Task: estimate the HSE06@PBE result for a (0001) slab of hexagonal K₃Sb [P6₃/mmc, No. 194] (film thickness 21.4 Å).
Answer: theoretical band gap 0.98 eV
When K3Sb (hexagonal, Na3As type, P63/mmc) is measured, the band gap is 1.1 eV (n-type).

Task: estimate the PBE+D2 result for a (10-10) slab of Ru (film thickness 14.1 Å).
Answer: work function 4.80 eV
Experimentally, the (10-10) surface of Ru (P63/mmc) has a work function of 4.6 eV (single crystal, (10-10) face, recommended from several methods).

Q: What does hybrid DFT (HSE06) give for neutral P on the Cl site in a sheet of WPCl (simulation box of 36 atoms) (remark: doubtful)?
A: The theoretical widest gap near the Fermi level is 1.031 eV and the net spin moment of the cell is 2 μB.

Q: What does DFT (r2SCAN) give for In3YN4 [P21/m]?
A: The density is 7.720 g/cm³, the mean distance to the nearest neighbour is 2.323 Å, the lattice constant a is 5.743 Å, the lattice constant b is 3.364 Å, the lattice constant c is 11.05 Å and the β of the conventional cell is 99.67 °.

Task: estimate the AM05 result for tetragonal MoGeSi [I4mm, No. 107].
Answer: theoretical band gap 0.00 eV

Task: estimate the DFT-PBE result for tetragonal Ba₄In₂S₅Te₂ [P4/mbm, No. 127].
Answer: theoretical widest gap near the Fermi level 2.023 eV and theoretical gap between filled and empty levels 2.023 eV

Q: What does HSE06@PBE give for spinel CdIn₂O₄ [Fd-3m, No. 227]?
A: The theoretical band gap is 2.45 eV.

Q: What does DFT-PBE give for a (010) slab of orthorhombic ordered Sc₀.₆In₀.₄N [Immm, No. 71] (film thickness 6.9 Å)?
A: The electron affinity is 2.79 eV.